First-principles data

According to r2SCAN, ML NbOI2 (NbOI2 structure) (at -2% strain along the metal-oxygen chain axis with the other axis held, in a form with no polar shift, on the polar form's lattice) (remark: not checked against measurements; it has no polar well) has an energy difference ΔE (this structure minus the polar one) of 0.0 meV per 8-atom cell.